- PbTaS2 (P63/mmc, #194): r2SCAN meta-GGA crystallographic density Dx 8.58 g/cm³, signed distance to the hull of all other phases (positive above) -19 meV/atom, cohesive energy 5.18 eV/atom, density of states at the Fermi level 0.30 per eV per atom
- BiCuHgS3 (Pc): r2SCAN+rVV10 crystallographic density Dx 6.88 g/cm³, signed distance to the hull of all other phases (positive above) 51 meV/atom, cohesive energy 3.06 eV/atom
- Ca2RuRh3 (R-3m, #166): r2SCAN+rVV10 crystallographic density Dx 7.73 g/cm³, signed distance to the hull of all other phases (positive above) 44 meV/atom, cohesive energy 5.06 eV/atom, density of states at the Fermi level 0.66 per eV per atom
- CsNiP (Cmcm, #63): r2SCAN+rVV10 crystallographic density Dx 4.16 g/cm³, signed distance to the hull of all other phases (positive above) 68 meV/atom, cohesive energy 3.54 eV/atom, density of states at the Fermi level 0.35 per eV per atom
- LiCrF4 (Cmmm, #65): r2SCAN+U crystallographic density Dx 3.53 g/cm³, signed distance to the hull of all other phases (positive above) 11 meV/atom
- Ca2TiTaN4 (R-3m): r2SCAN meta-GGA crystallographic density Dx 6.43 g/cm³, signed distance to the hull of all other phases (positive above) 68 meV/atom, cohesive energy 6.02 eV/atom, density of states at the Fermi level 0.19 per eV per atom
- CsNaO (P4/nmm, #129): r2SCAN+rVV10 crystallographic density Dx 4.65 g/cm³, signed distance to the hull of all other phases (positive above) -1 meV/atom, cohesive energy 2.88 eV/atom
- Cs2RbCu3P2 (R-3m, #166): r2SCAN meta-GGA crystallographic density Dx 4.43 g/cm³, signed distance to the hull of all other phases (positive above) 31 meV/atom, cohesive energy 2.93 eV/atom